r²SCAN+U run on KVO(PO4) (space group P212121) finished: average electron effective mass = 31.00 mₑ
r²SCAN+rVV10 run on t-tellurium finished: average electron effective mass = 0.09 mₑ [experiment: electron mass 0.08 m_e]
r²SCAN+rVV10 run on Th3Bi4 (space group I-43d) finished: average electron effective mass = 0.36 mₑ
r²SCAN+rVV10 run on Cd3PCl3 (space group No. 164) finished: average electron effective mass = 0.28 mₑ
r2SCAN run on KGd2CuMo4O16 (space group No. 15) finished: average electron effective mass = 4.60 mₑ
r²SCAN+rVV10 run on lithium chloride monoammoniate (space group No. 36) finished: average electron effective mass = 0.52 mₑ
r2SCAN run on CaAlPO (space group No. 26) finished: average electron effective mass = 0.33 mₑ
r²SCAN+rVV10 run on TlAuUSe3 (space group Cmcm) finished: average electron effective mass = 1.90 mₑ
r²SCAN+U run on marokite-type trimanganese tetraoxide finished: average electron effective mass = 2.00 mₑ
r²SCAN+U+rVV10 run on K3NaCr2Cl9 (space group No. 164) finished: average electron effective mass = 0.98 mₑ
r²SCAN+U run on Na2YMoF8 (space group No. 10) finished: average electron effective mass = 11.00 mₑ
r²SCAN+U run on Rb4Mg3VF12 (space group No. 229) finished: average electron effective mass = 0.48 mₑ
r²SCAN+rVV10 run on RbBaNbS4 (space group No. 11) finished: average electron effective mass = 1.40 mₑ
r²SCAN+U run on LiAg2MnCl6 (space group P1) finished: average electron effective mass = 4.00 mₑ
r²SCAN+U+rVV10 run on Rb3CaMn2Cl9 (space group No. 164) finished: average electron effective mass = 6.00 mₑ
r²SCAN+rVV10 run on GaAlS2 (space group C2/c) finished: average electron effective mass = 0.52 mₑ